Calculated properties

r2SCAN ΔSCF predicts that a Ga atom (neighbours O at 1.83, 1.92 and 1.96 Å; H at 1.51 Å; nearest metal Ga at 2.85 Å; 1.51 Å from the defect) at interstitial H (charge -1; as H on metal; nearest metals Ga at 1.5 Å, Ga at 2.4 Å, Ga at 3.1 Å, Ga at 3.2 Å and Ga at 3.3 Å) in amorphous Ga₂O₃ (a-Ga₂O₃) (remark: not checked against measurements; a learned potential made the glass; usually not the lowest form at this charge; without the cell's charged background, about 0.2 eV higher per unit of positive charge) has a Ga 2p chemical shift in binding energy, referenced to the average of all Ga sites in the defect-free film of -0.55 eV.
r2SCAN ΔSCF gives a Ga atom (with a share of the trapped electrons; neighbours O at 1.88, 1.94, 2.11 and 2.24 Å; nearest metal Ga at 2.46 Å; 1.87 Å from the defect) at an O vacancy (charge 0; the missing O was bonded to 3 Ga; nearest metals Ga at 1.5 Å, Ga at 1.9 Å, Ga at 2.2 Å, Ga at 3.1 Å and Zn at 3.4 Å) in amorphous ternary oxide containing gallium and zinc in a mole ratio of 2 to 1 (remark: not checked against measurements; a learned potential made the glass; includes a lasting rearrangement of the glass) a Ga 2p chemical shift in binding energy, referenced to the average of all Ga sites in the defect-free film of -0.41 eV.